First-principles data

At the PBEsol level, BaCo2Sb2 in I4/mmm shows a bulk modulus of 65 GPa.

According to r2SCAN, ZrGeO4 in I41/amd has a bulk modulus of 212 GPa. Experimentally, ZrGeO4 (I41/a) has a bulk modulus of 238 GPa.

At the r2SCAN level, ordered In0.5Al0.5Te in I4/mcm shows a bulk modulus of 17 GPa.

At the PBEsol level, Hf2PbSiO8 in Cmm2 shows a bulk modulus of 212 GPa.